DFT results

- InGaZnO4 (amorphous, quench rate = 3 K/ps), O atom (bonded to 2 Ga and 1 Zn; 2.65 Å from the defect) at interstitial H (charge +1; as a hydroxyl; nearest metals Ga at 2.4 Å, In at 2.6 Å, Zn at 2.7 Å, Zn at 2.7 Å and Ga at 2.9 Å): LAK on r²SCAN geometries (remark: such values missed their lab check; a learned potential made the glass) nuclear quadrupole coupling constant C_Q of ¹⁷O 4.39 MHz